tetragonal Er4Co3Ga16 [P4/mmm] | r2SCAN meta-GGA | mean Bader basin volume (Er) 15.4 Å³ | mean Bader basin volume (Co) 14.1 Å³ | mean Bader basin volume (Ga) 17.6 Å³
trigonal Ba3MnSb2O9 [P-3m1] | r2SCAN+U | energy above hull 0.0 meV/atom | density 6.76 g/cm³ | formation energy with spin-orbit coupling -2.475 eV/atom
monoclinic Ba2Sr2PdAu2 [C2/m] | r2SCAN meta-GGA | mean Bader basin volume (Ba) 32.1 Å³ | mean Bader basin volume (Sr) 28.5 Å³ | mean Bader basin volume (Pd) 43.1 Å³ | mean Bader basin volume (Au) 45.5 Å³
orthorhombic ZrTi2Al3 [Cmmm] | r2SCAN meta-GGA | volume 17 Å³/atom
C14 Laves phase KAg2 | r2SCAN meta-GGA | nearest neighbours (Ag–Ag) 2.87 Å | nearest neighbours (K–Ag) 3.41 Å
orthorhombic Y5ScPd6 [Immm] | r2SCAN meta-GGA | resistivity times mean free path along worst axis 11.8 ×10⁻¹⁶ Ω m²
tetragonal Tl2SeBr4Cl2 [I4/mmm] | r2SCAN+rVV10 | electrons per atom (filled shells, Tl 6s) 2.0 | band centre from the valence band top (filled shells, Tl 6s) -3.25 eV | electrons per atom (filled shells, Tl 6p) 0.7 | electrons per atom (filled shells, Se 4p) 3.1 | electrons per atom (filled shells, Br 4p) 5.2 | band centre from the valence band top (filled shells, Br 4p) -1.49 eV
monoclinic La8Ir4Pd [C2/m] | r2SCAN meta-GGA | magnetisation 0.022 T | spin polarisation at Fermi level 6 %